Calculated properties

Crystal & System & Functional & Remark & Mean ICOHP of the intact back bonds to O before the modification (surface Si bonded to 1 Cl of the added atoms) [eV] & Mean ICOHP of the intact back bonds to O after the modification (surface Si bonded to 1 Cl of the added atoms) [eV] \\
\hline
NH2-functionalized reconstructed α-cristobalite SiO2(101) after adsorbing 2.5 HCl per square nanometre & in-plane supercell area: 1.63 nm2 & r2SCAN+rVV10 & from a provisional projection; the surface is metastable, as it has a lower form & -8.91 & -8.94 \\